DFT results

Calculations on ScGe2GaTe5 (P3m1) with PBE yield a density of states N(E) averaged over approximately E_F ± 0.2 eV of 0.374 states/eV per atom.
With r2SCAN, we obtain for W2CrAlN2 (P4mm) a density of states N(E) averaged over approximately E_F ± 0.2 eV of 0.553 states/eV per atom.
Calculations on TiTa2Nb2Ru5 (P4/mmm) (at 5 GPa) with PBE yield a density of states N(E) averaged over approximately E_F ± 0.2 eV of 0.910 states/eV per atom.
With LDA, we obtain for Ta2NbSi6 (C222) (+2.4% uniaxial strain along [010], other dimensions held) a density of states N(E) averaged over approximately E_F ± 0.2 eV of 0.345 states/eV per atom.
Calculations on SnZnTe2 (R-3m) (at 1 GPa) with PW91 yield a density of states N(E) averaged over approximately E_F ± 0.2 eV of 0.320 states/eV per atom and an avg. Fermi velocity v_F of 7.980 10⁵ m/s.
Calculations on RhCo2Ni (Pmm2) (-2.4% uniaxial strain along [010]) with PBEsol yield a density of states N(E) averaged over approximately E_F ± 0.2 eV of 1.027 states/eV per atom, a spin polarization P close to the Fermi level of -34.98 % and a maximum local spin moment of 1.859 μB.
With PBE, we obtain for In3Ga2N3As2 (Imm2) a density of states N(E) averaged over approximately E_F ± 0.2 eV of 0.123 states/eV per atom.
Calculations on RhIrO4 (Cmmm) with LDA yield a density of states N(E) averaged over approximately E_F ± 0.2 eV of 0.505 states/eV per atom.